Calculated properties

We ran r2SCAN on Hf1 Ta1 Zn4 (No. 216) and found that its crystal density is 11.22 g cm⁻³, its cohesive energy of the solid is 3.56 eV/atom and its electronic density of states at the Fermi level N(EF) is 0.519 per eV per atom. When B2 Lu1 Mn3 (No. 191) is calculated with r2SCAN, the crystal density is 8.42 g cm⁻³, the energy relative to the most stable decomposition products is 45 meV atom⁻¹, the cohesive energy of the solid is 4.75 eV/atom and the electronic density of states at the Fermi level N(EF) is 0.49 per eV per atom. We ran r2SCAN+rVV10 on Heusler Ru2TaGa and found that its crystal density is 13.03 g cm⁻³, its cohesive energy of the solid is 6.85 eV/atom and its electronic density of states at the Fermi level N(EF) is 0.017 per eV per atom. When PdGeSe (Pca21) is calculated with r2SCAN+rVV10, the crystal density is 7.72 g cm⁻³, the energy relative to the most stable decomposition products is -32 meV atom⁻¹ and the cohesive energy of the solid is 4.19 eV/atom. We ran r2SCAN on O18 Pr4 Rh5 Sc3 (No. 14) and found that its crystal density is 7.03 g cm⁻³ and its energy relative to the most stable decomposition products is 43 meV atom⁻¹. When K2 Li1 P1 (No. 63) is calculated with r2SCAN+rVV10, the crystal density is 1.72 g cm⁻³, the energy relative to the most stable decomposition products is -3 meV atom⁻¹ and the cohesive energy of the solid is 2.27 eV/atom. We ran r2SCAN on Li1 Pt2 Zn1 (No. 160) and found that its crystal density is 13.52 g cm⁻³, its energy relative to the most stable decomposition products is 143 meV atom⁻¹, its cohesive energy of the solid is 4.11 eV/atom and its electronic density of states at the Fermi level N(EF) is 0.46 per eV per atom. We ran r2SCAN on Al1 Ir1 O4 (No. 65) and found that its crystal density is 7.96 g cm⁻³, its energy relative to the most stable decomposition products is 41 meV atom⁻¹, its cohesive energy of the solid is 5.52 eV/atom and its electronic density of states at the Fermi level N(EF) is 0.03 per eV per atom. When Ca1 Ni2 Si1 (No. 63) is calculated with r2SCAN, the crystal density is 4.62 g cm⁻³, the energy relative to the most stable decomposition products is 39 meV atom⁻¹, the cohesive energy of the solid is 4.52 eV/atom and the electronic density of states at the Fermi level N(EF) is 0.37 per eV per atom. When H1 Si1 Sr1 (No. 166) is calculated with r2SCAN, the crystal density is 3.25 g cm⁻³, the energy relative to the most stable decomposition products is 32 meV atom⁻¹, the cohesive energy of the solid is 3.44 eV/atom and the electronic density of states at the Fermi level N(EF) is 0.17 per eV per atom. When Li2AgB (P3m1) is calculated with r2SCAN, the crystal density is 3.92 g cm⁻³ and the electronic density of states at the Fermi level N(EF) is 0.222 per eV per atom. When As1 Nb1 Si1 (No. 129) is calculated with r2SCAN, the crystal density is 6.69 g cm⁻³, the energy relative to the most stable decomposition products is -76 meV atom⁻¹, the cohesive energy of the solid is 5.29 eV/atom and the electronic density of states at the Fermi level N(EF) is 0.18 per eV per atom. When Rh1 Sc6 Te2 (No. 189) is calculated with r2SCAN, the crystal density is 5.25 g cm⁻³, the energy relative to the most stable decomposition products is -6 meV atom⁻¹, the cohesive energy of the solid is 4.66 eV/atom and the electronic density of states at the Fermi level N(EF) is 0.91 per eV per atom. We ran r2SCAN+rVV10 on Na2 Nb3 O9 Rb1 (No. 8) and found that its crystal density is 4.82 g cm⁻³ and its cohesive energy of the solid is 6.02 eV/atom. When Bi2 Te3 (No. 12) is calculated with r2SCAN+rVV10, the crystal density is 7.51 g cm⁻³, the energy relative to the most stable decomposition products is 27 meV atom⁻¹ and the cohesive energy of the solid is 2.76 eV/atom. As measured, Bi2 Te3 (R-3m) has a density of 7.5 g/cm³ (solid at its melting point) and a cohesive energy of 2.34 eV per atom (heats of formation). When Au1 Ca1 H1 (No. 129) is calculated with r2SCAN, the crystal density is 7.62 g cm⁻³, the energy relative to the most stable decomposition products is 44 meV atom⁻¹ and the cohesive energy of the solid is 3.29 eV/atom. When B2 F7 Rb1 (No. 5) is calculated with r2SCAN+rVV10, the crystal density is 2.92 g cm⁻³, the energy relative to the most stable decomposition products is 8 meV atom⁻¹ and the cohesive energy of the solid is 5.13 eV/atom. When ZrOF2·2H2O (No. 58) is calculated with r2SCAN+rVV10, the crystal density is 2.96 g cm⁻³, the energy relative to the most stable decomposition products is 68 meV atom⁻¹ and the cohesive energy of the solid is 4.74 eV/atom. We ran r2SCAN+rVV10 on LiBaInAs2 (P21/c) and found that its crystal density is 5.09 g cm⁻³, its energy relative to the most stable decomposition products is -54 meV atom⁻¹ and its cohesive energy of the solid is 3.50 eV/atom. When Ca1 Cl6 Pb2 (No. 189) is calculated with vdW-DF-cx, the crystal density is 5.22 g cm⁻³ and the energy relative to the most stable decomposition products is 12 meV atom⁻¹. We ran r2SCAN+rVV10 on Bi1 K4 P3 Zn4 (No. 8) and found that its crystal density is 3.81 g cm⁻³ and its cohesive energy of the solid is 2.46 eV/atom. We ran r2SCAN on RbKCu4Si2 (P3m1) and found that its crystal density is 3.84 g cm⁻³, its energy relative to the most stable decomposition products is 90 meV atom⁻¹, its cohesive energy of the solid is 3.31 eV/atom and its electronic density of states at the Fermi level N(EF) is 0.45 per eV per atom. We ran r2SCAN+rVV10 on Ag1 Na1 Se4 Y2 (No. 10) and found that its crystal density is 5.32 g cm⁻³, its energy relative to the most stable decomposition products is 24 meV atom⁻¹ and its cohesive energy of the solid is 4.66 eV/atom. We ran r2SCAN+rVV10 on Ba1 Mn1 Si1 (No. 129) and found that its crystal density is 4.79 g cm⁻³, its energy relative to the most stable decomposition products is -18 meV atom⁻¹, its cohesive energy of the solid is 3.93 eV/atom and its electronic density of states at the Fermi level N(EF) is 0.16 per eV per atom.